Simulation summary

r²SCAN+rVV10 run on a-TiO2 slab with 4.1 surface OH per nm², tetraisopropoxohafnium adsorbed, slab cell with a surface area of 1.46 nm² (remark: one patch of a glass that a learned potential made) finished: shortest adsorbate–surface O–Ti distance (O of the adsorbate, Ti of the surface) = 2.01 Å, shortest adsorbate–surface Hf–O distance (Hf of the adsorbate, O of the surface) = 2.21 Å, largest relative Hf–O bond length change (elongation) in the adsorbed molecule = 12 %, q_Bader of the adsorbed molecule = 0.20 e
PBEsol ΔSCF on r²SCAN+rVV10 geometries run on clean C54-TiSi2(001), C atom (bonded to 3 H and C; one of 2 alike) of intact adsorbed ZnEt2, surface coverage 0.64 nm⁻² (remark: not checked against measurements; the thin slab distorts; the surface is metastable, as it has a lower form) finished: C 1s CLS (reference: C bonded to 3 H and C in gas-phase Et2Zn, work function φ of the adsorbate-free surface added) = -1.63 eV
r²SCAN-D4/SMD//B3LYP-D4 with no outer waters run on aqueous conversion of [Ru(CH3N5)2(OH)2(H2O)2]⁺ (octahedral, doublet, ligand bound by 2 ring N, protonated at ring N ×2) to [Ru(CH2N5)(CH3N5)(OH)(H2O)3]⁺ (octahedral, doublet, ligand bound by 2 ring N, protonated at ring N), balanced by liquid water; ligand, in any protonation state: 5-aminotetrazolate (remark: not checked against measurements) finished: Gibbs energy change under standard-state conditions at 25 °C = 26.9 kJ/mol
DFT (r2SCAN) run on 3C-carborundum, Ni-for-Si substitution, net magnetization 2 μB (q = 0), 3 μB (q = -1) (remark: such values missed their lab check) finished: PL band width W(0 K) for electron capture by the 0 state = 0.34 eV, photoluminescence linewidth at 0 K for recombination of a valence-band hole with the defect in charge state -1 = 0.31 eV
DFT (r2SCAN) run on Y3Pd2 (space group R-3), r2SCAN structure (remark: a lower, magnetic state may exist) finished: average Fermi velocity = 1.97 ×10⁵ m/s
HSE06 on r²SCAN geometries run on AlN (space group P63mc), inversion domain boundary of the type IDB* on (10-10), with 2×10²⁰ free holes per cm³ (remark: not checked against measurements; the cell has little or no gap) finished: fault energy per unit area = 239 mJ/m²
PBE0-D3(BJ)//ωB97X-D3(BJ) run on gaseous CH2=CMeCOOMe, name: methyl methacrylate finished: vertical ionisation energy (VIE) = 9.79 eV, adiabatic ionisation energy = 9.20 eV
r²SCAN-D4//ωB97X-D3(BJ) run on gas-phase dissociative ionization e⁻ + TiF3(NMe2) → TiF3 + NMe2⁺ + 2 e⁻ (remark: not checked against measurements; a ground state's spin is unsure; the ion is taken intact, though it has a lower isomer) finished: thermochemical reaction threshold ΔE(0 K) = 11.88 eV
ωB97X-D3(BJ) run on gaseous WHCl2⁺, triplet, cation of: dichlorohydridotungsten finished: harmonic frequency ω_1 (of 6 modes, lowest first) = 74 cm-1, harmonic frequency ω_2 (of 6 modes, lowest first) = 92 cm-1, harmonic frequency ω_3 (of 6 modes, lowest first) = 477 cm-1, harmonic frequency ω_4 (of 6 modes, lowest first) = 482 cm-1, harmonic frequency ω_5 (of 6 modes, lowest first) = 663 cm-1, harmonic frequency ω_6 (of 6 modes, lowest first) = 2125 cm-1
DFT (r2SCAN) run on amorphous form of Ga2O3, O atom (bonded to 3 Ga; 2.85 Å from the defect) at an O vacancy holding one H (charge -1; as H on metal; the missing O was bonded to 3 Ga; nearest metals Ga at 1.8 Å, Ga at 1.9 Å, Ga at 2.4 Å, Ga at 3.3 Å and Ga at 3.6 Å) (remark: not checked against measurements; a learned potential made the glass; metals trap two of the electrons, and in HSE06 such forms are almost never as stable as charge +1; without the cell's charged background, about 0.2 eV higher per unit of positive charge; with the core hole its sign may differ) finished: O 1s BE shift (initial state only) vs. mean O BE of the defect-free film = -0.16 eV, initial-state O 1s core-level binding energy shift relative to the same atom in the defect-free structure = 0.24 eV
harmonic transition-state theory on r²SCAN+rVV10//rev-vdW-DF2 run on CHNH2(ads) → CNH2(ads) + H(ads) on IrAl(110) with mixed Al/Ir termination (remark: the same calculation in rev-vdW-DF2 missed its lab check on barriers) finished: base-10 logarithm of the forward reaction rate constant in s⁻¹ at 200 °C = 4.6, base-10 logarithm of the forward reaction rate constant in s⁻¹ at 300 °C = 6.1, base-10 logarithm of the forward reaction rate constant in s⁻¹ at 400 °C = 7.1, lg(k_rev/s⁻¹) at 300 °C, site-normalised, unit coverages = 1.0
transition-state theory on rev-vdW-DF2//r²SCAN+rVV10 run on clean W(110), reaction HfCp(NMe2)3 → Hf(C5H5)(NMe2)2* + NMe2* (HfCp(NMe2)3 = (cyclopentadienyl)tris(dimethylamido)hafnium) at a full inhibitor layer of N,N-dimethylaniline (bound by PhNMe2 → C8H10N* + ½ H2; 2.0 per nm²), in-plane cell area 1.48 nm², pressure of the gas 10 Pa (remark: not checked against measurements; from a constrained structure, not a true saddle; with estimated vibrations) finished: log10 of the forward rate constant from the adsorbed state (s⁻¹) at 250 °C = -54.8